{"compound": "amorphous In-Ga-Zn-O (In:Ga:Zn = 3:1:2)", "system": "O atom (bonded to 2 In and 1 Ga at 1.81 to 2.23 Å), defect-free, melt-quenched sample 6", "method": "LAK on r2SCAN geometries", "remark": "such values missed their lab check; a learned potential made the glass", "¹⁷O quadrupolar coupling constant C_Q [MHz]": 4.79}
{"compound": "diamond cubic Si", "space_group": "Fd-3m", "system": "Feᵢ–Hᵢ pair, charge +2, spin 3/2, about Cs symmetry, nucleus: Si with 4 Si at 2.35 to 2.39 Å and 1 Fe at 2.81 Å, 2.81 Å from the atom with the most spin", "method": "HSE06", "remark": "the isotropic part lacks core polarization", "²⁹Si isotropic hyperfine coupling constant [MHz]": -3.70, "b(²⁹Si) (A∥ = a + 2b) [MHz]": 0.70}
{"compound": "HCN/Ru(10-15) adsorption system", "method": "optB88-vdW//rev-vdW-DF2", "remark": "the same calculation in rev-vdW-DF2 missed its lab check", "adsorption energy (negative values indicate binding) [eV]": -2.50, "E_f [CH₄(g)/NH₃(g)/H₂(g) reference] [eV]": 0.59}
{"compound": "alpha-quartz SiO₂", "system": "B_Si–Hᵢ pair, spin-polarized, total moment 1 μB at charge state -1 and 0 μB at charge state -2", "method": "HSE06", "remark": "one charge is never the lowest (negative U); it has rearranged away from the named sites; the pair isn't bound at some charges; such values missed their lab check", "reorganisation energy λ for q = -1, starting at the q = -2 equilibrium geometry [eV]": 2.59, "reorganisation energy λ for q = -2, starting at the q = -1 equilibrium geometry [eV]": 2.83}
{"compound": "amorphous InGaZnO4 of low density (5.53 g/cm³)", "system": "Zn atom (bonded to 4 O; 3.74 Å from the defect) at an O vacancy holding two H (charge +2; as one H on metal and a hydroxyl; the missing O was bonded to 2 In and 1 Zn; nearest metals In at 2.1 Å, In at 2.1 Å, Zn at 2.6 Å, Zn at 3.6 Å and Zn at 3.6 Å)", "method": "HSE06 on r2SCAN geometries", "remark": "such values missed their lab check; a learned potential made the glass", "QCC C_Q for Zn-67 [MHz]": 27.0}
{"compound": "the aqueous equilibrium [In(H2O)6]³⁺ + C2H4NO2⁻ ⇌ [In(C2H4NO2)(H2O)4]²⁺ + 2 H2O", "system": "ligand, in any protonation state: glycinate", "method": "ωB97M-V/SMD//B3LYP-D4 with no outer waters", "remark": "this method missed its lab check; the method's mean absolute error on like measurements is 8.1 log units", "log10 of the complex formation constant at 25 °C": 19.6, "Δ_rG° at 25 °C [kJ mol⁻¹]": -112.1}
{"compound": "rhombohedral LaAlO₃", "system": "N_O center, charge +3, atom: Al with 4 O at 1.72 to 1.96 Å and 1 N at 1.83 Å, 1.8 Å from the defect", "method": "HSE06 ΔSCF on r2SCAN geometries", "remark": "such values missed their lab check, which had only other elements", "Al 2p BE shift vs. pristine crystal [eV]": 0.24}
{"compound": "anatase TiO2 with 1 Sn for Ti in 16 formula units", "system": "stress-free, space group P-4m2", "method": "r2SCAN+rVV10", "remark": "not checked against measurements", "shortest unit-cell edge [Å]": 3.784, "second-largest lattice parameter [Å]": 3.784, "largest lattice constant [Å]": 9.612, "cell volume divided by the number of formula units [Å³]": 34.41, "maximum ionic displacement relative to the ideal sites [Å]": 0.09}
{"compound": "freestanding polar orthorhombic (Pmn2_1) HfO₂ (101) slab with 6 cation layers", "system": "indexed on a 3.4 × 5.1 × 3.8 Å cell, 1×2 cell, with 1 × (O²⁻ added on the positive face and O²⁻ taken off on the negative face) per 52 Å² cell", "method": "r2SCAN on r2SCAN+rVV10 geometries", "remark": "not checked against measurements", "bulk energy difference ΔE, parent phase minus monoclinic (P21/c) phase [meV per cation]": 125.0}
{"compound": "gaseous WO2H(OiPr)", "system": "name: hydrido(isopropoxo)dioxotungsten", "method": "B2GP-PLYP-D3(BJ)//ωB97X-D3(BJ)", "remark": "not checked against measurements; spin-contaminated", "vertical ionization energy [eV]": 11.26}
{"compound": "nitrided SiO2 on Si0.75Ge0.25(110) strained to Si", "system": "Si atom (bonded to 4 O at 1.62 to 1.66 Å; 4.8 Å into the amorphous SiO2 from the interface) in a stack", "method": "PBEsol ΔSCF on HSE06 geometries", "remark": "atoms' shifts narrowly missed their lab check; one small model of the interface; the frozen core made Si's shifts 12% too large in test molecules; includes this model's interface dipole", "Si 2p BE shift (reference: mean peak position inside the Si₀.₇₅Ge₀.₂₅) [eV]": 3.75, "initial-state shift ΔE_B of the Si 2p level relative to its mean in the interior of the Si₀.₇₅Ge₀.₂₅ [eV]": 1.48, "screening contribution to the Si 2p binding energy shift relative to the average in the Si₀.₇₅Ge₀.₂₅ interior [eV]": 2.27}
{"compound": "clean NiSi(010) slab (Miller indices referred to the Pnma cell with b shortest)", "system": "surface Si atom (bonded to 4 Ni and Si, and to C and Co of the adsorbate; 0.1 Å above the adsorbate-free surface's top heavy atom) beside intact adsorbed CoCp(CO)2, θ = 0.89 nm⁻²", "method": "PBEsol ΔSCF on r2SCAN+rVV10 geometries", "remark": "its lab check passed, but had no case like this; the thin slab distorts; the surface is metastable, as it has a lower form; partly dissociated, with a bond stretched by over 18%; a bond of the surface opens", "Si 2p3/2 XPS peak position on a Fermi-referenced binding-energy scale calibrated with one measured line [eV]": 99.58, "Si 2p3/2 binding energy shift relative to the substrate peak [eV]": -0.19}